Rb2 Se2 (space group P-62m, #189) by HSE06 + SOC → intrinsic σ/τ at 900 K 0.00032 ×10¹⁸ per Ω m s
CaTaWO6 (space group P42nm), at 600 K by r2SCAN+U → median MFP of heat-carrying phonons 15 nm, median heat-carrier speed 2.9 km s⁻¹, median lifetime of the phonons responsible for heat conduction 4.1 ps
I6 O1 Sr4 (space group P6_3mc, #186) by r2SCAN+rVV10 → phonon free energy at 50 K 18 meV per atom, phonon free energy at 100 K 10 meV per atom, phonon free energy at 200 K -21 meV per atom, phonon free energy at 298 K -64 meV per atom, phonon free energy at 600 K -239 meV per atom, phonon free energy at 1000 K -532 meV per atom
Ba1 O7 Si2 Zn2 (space group Cmcm, #63) by DFT-r2SCAN → frequency-pressure slope of the highest phonon mode 5.6 cm-1/GPa, Gruneisen parameter of the highest phonon mode 0.49, lowest mode Grüneisen parameter γ_i, excluding modes below 50 cm-1 -5.3, bulk modulus 90 GPa
C6H3KN2O4 (space group Cc, #9) by r2SCAN and r2SCAN+rVV10 → high-frequency dielectric constant ε_∞ 2.65, ionic permittivity 19.1, real part of the refractive index 1.63, birefringence δ 0.350, reflectance R (hν < E_g) 0.057, electronic dipole polarizability 15.1 Å³ per formula unit
Ba4Mg(CN2)4F2 (space group P21/c), holes by r2SCAN + SOC → thermoelectric power at 300 K and a carrier density of 1e+18 cm⁻³ 604 μV K⁻¹, thermoelectric power at 300 K and a carrier density of 1e+19 cm⁻³ 407 μV K⁻¹, thermoelectric power at 300 K and a carrier density of 1e+20 cm⁻³ 222 μV K⁻¹, thermoelectric power at 300 K and a carrier density of 1e+21 cm⁻³ 79 μV K⁻¹
Cd1 Mg3 Te4 (space group P-43m, #215) by r2SCAN+rVV10 → 1D u_rms(Mg) at 298 K 0.146 Å, 1D u_rms(Cd) at 298 K 0.153 Å, 1D u_rms(Te) at 298 K 0.134 Å
Ga1 P1 S1 Se3 (space group P1, #1) by r2SCAN+rVV10 → upper limit of the phonon spectrum 535 cm⁻¹, zone-center wavenumber ν_LO of the highest longitudinal mode 530 cm⁻¹, phonon band center 205 cm⁻¹, Θ_D from the first moment of the phonon DOS 394 K, widest gap in the phonon density of states 71 cm⁻¹, phonon zero-point energy E_ZP 38.2 meV per atom